- NaAlI$_{4}$ (sodium tetraiodoaluminate) (space group No. 82): PET-OMat-S (machine-learned potential) (remark: without LO-TO splitting) top optical phonon 324 cm-1
- W$_{4}$Rh (space group No. 139): PBEsol (remark: without LO-TO splitting) top optical phonon 184 cm-1